Simulation summary

We ran r2SCAN-D4/SMD//B3LYP-D4 on the wet-etch step in which aqueous F⁻ breaks the Ti-N bond of TiF3-NHTi(OH)3 (a surface cluster model of surface-oxidized titanium nitride) (plus 3 explicit H2O, etchant conc. 1 M, route beginning with attachment of the incoming group to the metal) (remark: this method missed its lab check; no saddle was found, so a constrained structure stands in for it; includes the metal's uptake of water; the metal may hold too few waters; forms with a further bridge, which can be much lower, were left out) and found that its Gibbs energy of the second transition state relative to the separated reactants (Ti-N breaks, 25 °C) is -80.8 kJ/mol.